| compound | space group | system | functional | energy of formation [eV] |
|---|---|---|---|---|
| HfNiAl | P-62m | neutral Ni vacancy, site 1a at 0 0 0, Ni-rich | DFT-r2SCAN | 1.74 |
| BaTi4O9 | Pmmn | neutral O vacancy, site 4e at 0.25 0.1 0.76, O-rich | DFT-r2SCAN | 5.48 |
| SiAs₄Se₈ | F4̄3m, no. 216 | neutral arsenic-site vacancy, under arsenic-rich conditions | r2SCAN+rVV10 | 1.58 |
| ordered Hg₀.₅Cd₀.₂₅Zn₀.₂₅S | I4̄2m, no. 121 | neutral mercury-site vacancy, under mercury-rich conditions | DFT-r2SCAN | 2.49 |
| Zr₄Pt₂N | Fd3̄m, no. 227 | neutral platinum-site vacancy, under platinum-rich conditions | DFT-r2SCAN | 3.60 |
| B2 NiGa | Pm3̄m, no. 221 | neutral nickel-site vacancy, under nickel-rich conditions | DFT-r2SCAN | 0.22 |
| Y4SiSe3 | I4/mmm | neutral Se vacancy, site 2b at 0 0 0.5, Se-rich | DFT-r2SCAN | 4.52 |
| barium hexaboride | Pm3̄m, no. 221 | neutral boron-site vacancy, under boron-rich conditions | DFT-r2SCAN | 4.88 |